Formula	Space group	Case	Method	Near-Fermi-level density of states (DOS, window half-width ≈ 0.4 eV) [states/eV per atom]
CaAuBi	R3̄m	neutral bismuth vacancy (V_{Bi}), 24-atom cell	vdW-DF3-opt1	0.223
MgLaCuGa	F4̄3m	-	HSE	0.363
Sc₈C₃Se₄O	R3̄m	-	HSE	0.242
PtCu₂Al₂	P3m1	neutral platinum vacancy (V_{Pt}), 30-atom cell	GGA-PBEsol	0.362